Relaxed structures from a DFT study of AlH(CH3) adsorbed on Al-terminated Al3Ta(110) precovered with 3.6 N(CH3)2 per nm²

They can include metastable forms and reference structures, such as a clean host or a free molecule. Learned potentials proposed many of the starting structures, and made any amorphous part.

A slab (Al67C11H34N5Ta18), relaxed in rev-vdW-DF2 with the first 48 atoms held:
135
Lattice="10.8783 0 0 -2.7196 12.8247 0 0 0 25" pbc="T T F"
Al 1.36 2.138 6
Al 4.079 2.138 6
Al 6.799 2.138 6
Al 9.518 2.138 6
Al -1.36 6.412 6
Al 1.36 6.412 6
Al 4.079 6.412 6
Al 6.799 6.412 6
Al -1.36 10.687 6
Al 1.36 10.687 6
Al 4.079 10.687 6
Al 6.799 10.687 6
Al 0 0 7.36
Ta 2.72 0 7.36
Al 5.439 0 7.36
Ta 8.159 0 7.36
Ta 0 4.275 7.36
Al 2.72 4.275 7.36
Ta 5.439 4.275 7.36
Al 8.159 4.275 7.36
Al 0 8.55 7.36
Ta 2.72 8.55 7.36
Al 5.439 8.55 7.36
Ta 8.159 8.55 7.36
Al 1.36 2.138 8.72
Al 4.079 2.138 8.72
Al 6.799 2.138 8.72
Al 9.518 2.138 8.72
Al -1.36 6.412 8.72
Al 1.36 6.412 8.72
Al 4.079 6.412 8.72
Al 6.799 6.412 8.72
Al -1.36 10.687 8.72
Al 1.36 10.687 8.72
Al 4.079 10.687 8.72
Al 6.799 10.687 8.72
Ta 0 0 10.079
Al 2.72 0 10.079
Ta 5.439 0 10.079
Al 8.159 0 10.079
Al 0 4.275 10.079
Ta 2.72 4.275 10.079
Al 5.439 4.275 10.079
Ta 8.159 4.275 10.079
Ta 0 8.55 10.079
Al 2.72 8.55 10.079
Ta 5.439 8.55 10.079
Al 8.159 8.55 10.079
Al 1.366 2.144 11.408
Al 4.066 2.146 11.429
Al 6.795 2.135 11.396
Al 9.523 2.134 11.423
Al -1.36 6.417 11.428
Al 1.36 6.418 11.441
Al 4.096 6.424 11.44
Al 6.797 6.426 11.432
Al -1.367 10.692 11.389
Al 1.368 10.684 11.424
Al 4.07 10.691 11.43
Al 6.793 10.7 11.472
Ta 0.014 4.254 12.711
Ta 5.442 4.254 12.727
Ta 2.727 8.51 12.736
Ta -0.007 12.81 12.729
Ta 8.154 8.569 12.781
Ta 5.405 12.819 12.833
Al 2.724 4.321 12.93
Al 0.01 8.524 12.924
Al 2.68 12.814 12.929
Al 0 0.013 12.973
Al 5.437 8.61 12.991
Al 8.169 4.295 13.063
Al 6.775 2.169 13.989
Al -1.334 10.674 13.977
Al 4.069 2.15 14.143
Al 1.41 2.183 14.098
Al 9.594 2.212 14.095
Al 6.807 6.446 14.122
Al 9.493 6.441 14.122
Al 1.342 10.659 14.123
Al 1.302 6.409 14.195
Al 4.107 6.41 14.178
Al 4.003 10.695 14.15
Al 6.842 10.775 14.285
Al 8.48 0.344 15.625
H 9.738 1.641 15.72
N 2.713 2.345 15.65
N -0.143 6.52 15.684
N 5.519 6.484 15.664
N 2.639 10.725 15.678
H 2.735 4.464 15.838
H -0.139 8.63 15.908
H 5.429 8.576 15.882
H 2.683 0.261 16.028
H -0.183 4.419 15.975
H 5.608 4.382 15.955
H 2.632 8.618 15.952
H -2.196 12.575 15.976
H 2.531 12.823 15.952
N 6.832 11.58 16.197
C 2.708 3.565 16.472
C 5.699 5.308 16.54
C -0.292 7.725 16.515
C 5.591 7.683 16.501
C 2.508 11.9 16.548
C 2.684 1.207 16.588
C -0.307 5.342 16.56
C 2.583 9.539 16.552
C 8.153 11.963 16.716
H -1.309 7.778 16.95
H 5.138 10.528 16.918
H -2.106 11.069 16.935
H 6.568 1.543 17.049
H 6.701 5.325 17.011
H 9.562 5.333 17.017
H 6.586 7.767 16.978
H 1.801 3.601 17.098
H 3.583 3.578 17.143
H 1.646 9.545 17.134
H 1.553 11.856 17.1
C 7.58 1.15 17.243
H 1.784 1.258 17.226
H 3.567 1.234 17.252
H 4.945 5.311 17.347
H 0.436 7.717 17.345
H 4.827 7.658 17.299
H 3.416 9.543 17.277
C 6.144 10.819 17.252
H 3.32 11.934 17.29
H 0.435 5.363 17.379
H 6.707 9.905 17.503
H 8.199 2.005 17.562
H 8.052 12.548 17.651
H 7.495 0.473 18.109
H 6.043 11.421 18.172

A slab (Al67C11H34N5Ta18), relaxed in rev-vdW-DF2 with the first 48 atoms held:
135
Lattice="10.8783 0 0 -2.7196 12.8247 0 0 0 25" pbc="T T F"
Al 1.36 2.138 6
Al 4.079 2.138 6
Al 6.799 2.138 6
Al 9.518 2.138 6
Al -1.36 6.412 6
Al 1.36 6.412 6
Al 4.079 6.412 6
Al 6.799 6.412 6
Al -1.36 10.687 6
Al 1.36 10.687 6
Al 4.079 10.687 6
Al 6.799 10.687 6
Al 0 0 7.36
Ta 2.72 0 7.36
Al 5.439 0 7.36
Ta 8.159 0 7.36
Ta 0 4.275 7.36
Al 2.72 4.275 7.36
Ta 5.439 4.275 7.36
Al 8.159 4.275 7.36
Al 0 8.55 7.36
Ta 2.72 8.55 7.36
Al 5.439 8.55 7.36
Ta 8.159 8.55 7.36
Al 1.36 2.138 8.72
Al 4.079 2.138 8.72
Al 6.799 2.138 8.72
Al 9.518 2.138 8.72
Al -1.36 6.412 8.72
Al 1.36 6.412 8.72
Al 4.079 6.412 8.72
Al 6.799 6.412 8.72
Al -1.36 10.687 8.72
Al 1.36 10.687 8.72
Al 4.079 10.687 8.72
Al 6.799 10.687 8.72
Ta 0 0 10.079
Al 2.72 0 10.079
Ta 5.439 0 10.079
Al 8.159 0 10.079
Al 0 4.275 10.079
Ta 2.72 4.275 10.079
Al 5.439 4.275 10.079
Ta 8.159 4.275 10.079
Ta 0 8.55 10.079
Al 2.72 8.55 10.079
Ta 5.439 8.55 10.079
Al 8.159 8.55 10.079
Al 1.364 2.144 11.402
Al 6.792 2.139 11.394
Al 9.522 2.129 11.417
Al 4.068 2.151 11.436
Al 1.36 6.416 11.407
Al 4.109 6.418 11.424
Al 9.503 6.414 11.428
Al -1.365 10.68 11.392
Al 1.363 10.686 11.416
Al 4.068 10.695 11.432
Al 6.8 6.422 11.504
Al 6.79 10.694 11.475
Ta 0.014 4.258 12.739
Ta 5.453 4.26 12.74
Ta 2.734 8.521 12.724
Ta -0.017 12.823 12.719
Ta 8.155 8.56 12.768
Ta 5.389 12.823 12.845
Al 5.383 0.002 12.934
Al 2.736 4.299 12.9
Al 10.87 0.008 12.971
Al 8.164 4.293 12.954
Al 0.011 8.518 13.026
Al 5.449 8.607 13.007
Al 6.75 2.172 13.992
Al 1.381 6.397 14.031
Al -1.355 10.671 13.976
Al 1.392 2.166 14.084
Al 9.59 2.201 14.096
Al -1.286 6.386 14.114
Al 4.112 6.388 14.121
Al 1.298 10.691 14.094
Al 4.045 2.172 14.17
Al 3.96 10.682 14.163
Al 6.825 10.774 14.287
Al 6.904 6.454 14.411
Al 8.447 0.34 15.632
H 9.696 1.657 15.731
N 2.63 2.366 15.654
N 5.336 6.524 15.7
N 2.545 10.716 15.667
H 2.628 4.487 15.807
N 8.486 6.197 15.752
H 8.327 4.083 15.923
H 2.483 8.605 15.891
H 5.172 8.618 15.89
H 5.414 4.427 16.048
H -2.227 12.547 15.997
H 2.51 12.813 15.988
H 2.644 0.29 16.056
H 8.567 8.284 16.134
N 6.79 11.569 16.203
C 2.471 3.602 16.439
C 8.71 4.941 16.495
C 5.229 7.727 16.531
C 2.337 9.511 16.494
C 2.609 1.241 16.606
C 5.344 5.366 16.617
C 2.42 11.877 16.558
H 9.789 4.773 16.678
C 8.765 7.334 16.656
C 8.11 11.94 16.734
H 1.451 3.662 16.864
H 1.307 9.496 16.904
H 5.071 10.542 16.916
H 6.587 1.614 17.04
H -1.052 7.331 16.978
H -2.157 11.042 16.958
H 1.441 11.863 17.066
H 1.693 1.275 17.221
H 4.425 5.358 17.224
H 4.324 7.685 17.162
H 6.1 7.822 17.199
C 6.085 10.81 17.25
C 7.544 1.112 17.263
H 3.476 1.298 17.29
H 3.193 3.622 17.272
H 6.198 5.431 17.31
H 3.199 11.858 17.337
H 3.035 9.502 17.351
H 8.197 4.959 17.472
H 6.631 9.883 17.491
H 8.142 7.277 17.567
H 8.218 1.881 17.677
H 8.008 12.526 17.668
H 7.343 0.393 18.072
H 5.998 11.405 18.176

A slab (Al67C11H34N5Ta18), relaxed in rev-vdW-DF2 with the first 48 atoms held:
135
Lattice="10.8783 0 0 -2.7196 12.8247 0 0 0 25" pbc="T T F"
Al 1.36 2.138 6
Al 4.079 2.138 6
Al 6.799 2.138 6
Al 9.518 2.138 6
Al -1.36 6.412 6
Al 1.36 6.412 6
Al 4.079 6.412 6
Al 6.799 6.412 6
Al -1.36 10.687 6
Al 1.36 10.687 6
Al 4.079 10.687 6
Al 6.799 10.687 6
Al 0 0 7.36
Ta 2.72 0 7.36
Al 5.439 0 7.36
Ta 8.159 0 7.36
Ta 0 4.275 7.36
Al 2.72 4.275 7.36
Ta 5.439 4.275 7.36
Al 8.159 4.275 7.36
Al 0 8.55 7.36
Ta 2.72 8.55 7.36
Al 5.439 8.55 7.36
Ta 8.159 8.55 7.36
Al 1.36 2.138 8.72
Al 4.079 2.138 8.72
Al 6.799 2.138 8.72
Al 9.518 2.138 8.72
Al -1.36 6.412 8.72
Al 1.36 6.412 8.72
Al 4.079 6.412 8.72
Al 6.799 6.412 8.72
Al -1.36 10.687 8.72
Al 1.36 10.687 8.72
Al 4.079 10.687 8.72
Al 6.799 10.687 8.72
Ta 0 0 10.079
Al 2.72 0 10.079
Ta 5.439 0 10.079
Al 8.159 0 10.079
Al 0 4.275 10.079
Ta 2.72 4.275 10.079
Al 5.439 4.275 10.079
Ta 8.159 4.275 10.079
Ta 0 8.55 10.079
Al 2.72 8.55 10.079
Ta 5.439 8.55 10.079
Al 8.159 8.55 10.079
Al 4.078 2.145 11.427
Al 6.806 2.147 11.429
Al 9.518 2.145 11.441
Al -1.349 6.423 11.426
Al 1.344 6.422 11.423
Al 4.078 6.414 11.409
Al 6.805 6.42 11.401
Al 1.366 10.696 11.429
Al 4.072 10.692 11.402
Al 6.798 10.683 11.395
Al 1.368 2.141 11.453
Al -1.36 10.69 11.477
Ta 0.005 4.258 12.712
Ta 2.716 8.527 12.725
Ta 0.017 12.807 12.748
Ta 5.428 12.811 12.714
Ta 5.455 4.258 12.782
Al 5.444 0.026 12.946
Al 2.718 4.268 12.914
Al 8.18 4.283 12.922
Ta 8.167 8.546 12.868
Al 0.017 8.6 12.967
Al 5.415 8.558 12.974
Al -0.003 0.016 13.067
Al 4.079 6.417 14.034
Al 6.766 6.407 14.016
Al 6.689 10.711 14.022
Al 6.833 2.136 14.144
Al 4.078 2.157 14.136
Al -1.308 6.403 14.124
Al 1.376 6.366 14.11
Al 4.052 10.724 14.078
Al 1.387 2.184 14.195
Al 9.53 2.196 14.171
Al 1.414 10.696 14.158
Al -1.306 10.846 14.273
N 0.046 6.461 15.637
N 8.138 2.343 15.67
N 2.808 2.365 15.68
Al 7.937 9.089 15.677
H 6.547 10.18 15.69
N 2.814 10.76 15.666
H 2.807 4.486 15.822
H 8.081 4.461 15.838
H 0.259 8.537 15.757
H 2.942 8.653 15.909
H 5.494 0.035 15.956
H 8.223 0.262 16.046
H -0.032 4.376 16.025
H 7.507 12.155 15.989
H 2.773 0.291 16.078
N -1.807 10.715 16.242
C 0.137 7.681 16.434
C 2.957 3.604 16.46
C 7.987 3.568 16.473
C 3.026 9.567 16.513
C 2.838 11.934 16.548
C 2.843 1.241 16.628
C 8.216 1.207 16.608
C 0.012 5.326 16.576
H 0.151 10.075 16.817
C 8.182 11.779 16.767
H 3.972 3.671 16.898
H 6.993 3.598 16.957
H 4.033 9.593 16.971
H 1.011 7.645 17.11
H -0.762 7.823 17.055
H 3.77 11.953 17.137
H -2.102 12.634 17.124
H 3.781 1.252 17.213
H 9.134 1.274 17.222
H 0.911 5.337 17.215
H -0.867 5.407 17.238
H 6.415 7.709 17.197
C -0.737 10.545 17.248
H 7.35 1.212 17.294
H 2.005 1.319 17.346
H 2.225 3.63 17.285
H 8.755 3.61 17.263
H 8.043 7.022 17.311
C 7.485 7.972 17.263
H 2.285 9.536 17.333
H 1.993 11.906 17.257
H 7.566 11.41 17.61
H -0.424 11.525 17.642
H -1.077 9.938 18.108
H 7.632 8.499 18.221

A slab (Al67C11H34N5Ta18), relaxed in rev-vdW-DF2 with the first 48 atoms held:
135
Lattice="10.8783 0 0 -2.7196 12.8247 0 0 0 25" pbc="T T F"
Al 1.36 2.138 6
Al 4.079 2.138 6
Al 6.799 2.138 6
Al 9.518 2.138 6
Al -1.36 6.412 6
Al 1.36 6.412 6
Al 4.079 6.412 6
Al 6.799 6.412 6
Al -1.36 10.687 6
Al 1.36 10.687 6
Al 4.079 10.687 6
Al 6.799 10.687 6
Al 0 0 7.36
Ta 2.72 0 7.36
Al 5.439 0 7.36
Ta 8.159 0 7.36
Ta 0 4.275 7.36
Al 2.72 4.275 7.36
Ta 5.439 4.275 7.36
Al 8.159 4.275 7.36
Al 0 8.55 7.36
Ta 2.72 8.55 7.36
Al 5.439 8.55 7.36
Ta 8.159 8.55 7.36
Al 1.36 2.138 8.72
Al 4.079 2.138 8.72
Al 6.799 2.138 8.72
Al 9.518 2.138 8.72
Al -1.36 6.412 8.72
Al 1.36 6.412 8.72
Al 4.079 6.412 8.72
Al 6.799 6.412 8.72
Al -1.36 10.687 8.72
Al 1.36 10.687 8.72
Al 4.079 10.687 8.72
Al 6.799 10.687 8.72
Ta 0 0 10.079
Al 2.72 0 10.079
Ta 5.439 0 10.079
Al 8.159 0 10.079
Al 0 4.275 10.079
Ta 2.72 4.275 10.079
Al 5.439 4.275 10.079
Ta 8.159 4.275 10.079
Ta 0 8.55 10.079
Al 2.72 8.55 10.079
Ta 5.439 8.55 10.079
Al 8.159 8.55 10.079
Al 1.363 2.143 11.411
Al 4.068 2.143 11.43
Al 6.799 2.138 11.395
Al 9.523 2.136 11.431
Al 1.361 6.414 11.389
Al 4.104 6.421 11.428
Al 6.802 6.426 11.425
Al -1.367 10.684 11.394
Al 1.359 10.683 11.421
Al 4.066 10.694 11.43
Al 9.513 6.416 11.477
Al 6.791 10.697 11.478
Ta 0.02 4.273 12.749
Ta 5.455 4.257 12.72
Ta 2.723 8.507 12.726
Ta -0.017 12.817 12.726
Ta 8.146 8.553 12.78
Ta 5.396 12.818 12.838
Al 2.746 4.285 12.885
Al 2.67 12.819 12.937
Al 10.87 0.014 12.981
Al -0.001 8.491 13.014
Al 5.429 8.616 12.984
Al 8.173 4.331 13.053
Al 6.771 2.175 13.987
Al 1.381 6.374 13.997
Al -1.35 10.666 13.982
Al 1.4 2.187 14.104
Al 9.586 2.215 14.119
Al 4.123 6.376 14.148
Al 6.81 6.478 14.126
Al 1.306 10.667 14.104
Al 4.064 2.158 14.159
Al 3.972 10.684 14.162
Al -1.342 6.422 14.315
Al 6.83 10.768 14.293
Al 8.447 0.332 15.628
N 2.688 2.382 15.649
N 5.492 6.478 15.648
H 9.703 1.634 15.74
N 2.571 10.679 15.667
H 2.752 4.504 15.781
H 5.626 4.375 15.936
H 2.593 8.563 15.865
H 5.326 8.566 15.873
H -2.226 12.547 16.012
H 2.474 12.769 16.002
H 2.647 0.307 16.064
N 9.424 6.38 16.172
N 6.79 11.566 16.206
H -0.863 4.366 16.327
C 2.621 3.628 16.433
H 8.866 8.396 16.358
C 5.692 5.302 16.524
C 5.481 7.675 16.496
C 2.427 9.455 16.484
C 2.643 1.261 16.609
C 2.416 11.829 16.569
C 8.108 11.938 16.745
H 1.642 3.719 16.936
H 1.41 9.395 16.917
H 5.075 10.522 16.904
H 6.501 1.526 17
C -1.04 5.244 16.968
H 6.688 5.344 17.002
C 9.254 7.569 16.976
H 6.439 7.78 17.032
H -2.161 11.04 16.972
H 1.438 11.783 17.08
C 7.502 1.123 17.224
H 1.732 1.324 17.23
H 3.41 3.639 17.204
H 4.669 7.62 17.244
H 3.516 1.295 17.285
H 4.927 5.283 17.32
H 3.148 9.46 17.321
C 6.08 10.805 17.25
H 3.198 11.832 17.344
H -0.666 7.905 17.433
H -0.102 5.45 17.53
H 6.633 9.887 17.507
H 8.115 1.97 17.575
H 9.07 4.97 17.723
H 7.999 12.524 17.678
H 8.55 7.398 17.82
H 7.382 0.436 18.077
H 5.971 11.407 18.169

A slab (Al67C11H34N5Ta18), relaxed in rev-vdW-DF2 with the first 48 atoms held:
135
Lattice="10.8783 0 0 -2.7196 12.8247 0 0 0 25" pbc="T T F"
Al 1.36 2.138 6
Al 4.079 2.138 6
Al 6.799 2.138 6
Al 9.518 2.138 6
Al -1.36 6.412 6
Al 1.36 6.412 6
Al 4.079 6.412 6
Al 6.799 6.412 6
Al -1.36 10.687 6
Al 1.36 10.687 6
Al 4.079 10.687 6
Al 6.799 10.687 6
Al 0 0 7.36
Ta 2.72 0 7.36
Al 5.439 0 7.36
Ta 8.159 0 7.36
Ta 0 4.275 7.36
Al 2.72 4.275 7.36
Ta 5.439 4.275 7.36
Al 8.159 4.275 7.36
Al 0 8.55 7.36
Ta 2.72 8.55 7.36
Al 5.439 8.55 7.36
Ta 8.159 8.55 7.36
Al 1.36 2.138 8.72
Al 4.079 2.138 8.72
Al 6.799 2.138 8.72
Al 9.518 2.138 8.72
Al -1.36 6.412 8.72
Al 1.36 6.412 8.72
Al 4.079 6.412 8.72
Al 6.799 6.412 8.72
Al -1.36 10.687 8.72
Al 1.36 10.687 8.72
Al 4.079 10.687 8.72
Al 6.799 10.687 8.72
Ta 0 0 10.079
Al 2.72 0 10.079
Ta 5.439 0 10.079
Al 8.159 0 10.079
Al 0 4.275 10.079
Ta 2.72 4.275 10.079
Al 5.439 4.275 10.079
Ta 8.159 4.275 10.079
Ta 0 8.55 10.079
Al 2.72 8.55 10.079
Ta 5.439 8.55 10.079
Al 8.159 8.55 10.079
Al 6.803 2.14 11.436
Al 9.519 2.141 11.435
Al 1.369 2.151 11.434
Al 4.076 2.154 11.43
Al 4.081 6.428 11.429
Al 6.781 6.425 11.427
Al 9.515 6.41 11.379
Al -1.366 10.691 11.425
Al 1.358 10.678 11.379
Al 6.811 10.692 11.404
Al 1.358 6.413 11.466
Al 4.08 10.691 11.461
Ta 5.432 4.284 12.72
Ta 8.157 8.538 12.724
Ta 0.007 12.82 12.706
Ta 5.472 12.795 12.704
Ta -0.007 4.247 12.796
Al 0.018 0.032 12.92
Al 8.134 4.242 12.928
Ta 2.7 8.537 12.866
Al 5.446 8.624 12.932
Al 2.723 4.309 12.965
Al -0.031 8.496 13.011
Al 5.479 0.04 13.064
Al 1.318 10.792 13.94
Al 9.456 6.375 13.961
Al 4.111 2.183 14.125
Al 4.121 6.43 14.14
Al 6.787 6.433 14.12
Al -1.35 10.705 14.126
Al 6.854 10.74 14.115
Al 1.402 2.115 14.164
Al 9.495 2.106 14.156
Al 6.806 2.187 14.16
Al 4.107 10.765 14.232
Al 1.261 6.334 14.25
Al 2.081 8.703 15.514
N 8.191 10.86 15.643
N 2.79 2.19 15.652
N 8.163 2.227 15.676
N 5.453 6.588 15.672
H 0.017 0.149 15.879
H 2.941 0.091 15.942
H 2.663 4.277 15.867
H 8.344 4.33 15.914
H 5.471 8.708 15.852
H 4.257 10.65 15.855
H 7.966 0.128 15.967
H 5.598 4.502 16.022
H 8.19 8.767 15.97
H -0.753 7.741 16.111
N 1.239 7.011 16.176
C 2.984 1.019 16.53
C 2.707 3.38 16.499
C 8.323 3.417 16.527
C 5.451 7.812 16.485
C 8.191 12.06 16.494
C 7.974 1.056 16.557
C 5.619 5.445 16.589
C 8.253 9.698 16.551
H 3.107 6.226 16.792
C -0.096 7.163 16.777
H 2.052 10.934 16.912
H 3.97 1.072 17.032
H -0.562 6.175 16.957
H 7.013 1.133 17.101
H 1.795 3.347 17.126
H 9.273 3.36 17.094
H 6.582 5.527 17.123
H 4.552 7.869 17.128
H -1.68 9.708 17.126
C 1.893 9.869 17.135
H -1.79 12.077 17.134
H 3.582 3.459 17.169
C 2.115 6.437 17.21
H 6.329 7.826 17.154
H 7.305 12.059 17.15
H 2.207 0.993 17.314
H 8.782 1.005 17.308
H 7.497 3.489 17.256
H 7.418 9.734 17.272
H 4.825 5.424 17.357
H 1.697 5.498 17.606
H 0.897 9.761 17.598
H -0.033 7.695 17.744
H 2.646 9.602 17.899
H 2.231 7.137 18.059
